Computed values

[DFT (PBEsol)] C diffusion along the Σ9 (114)[1-10] symmetric tilt grain boundary in fcc Cu (remark: the same calculation in r2SCAN missed its lab check): segregation energy from its most stable site in bulk Cu (negative if bound) = -0.57 eV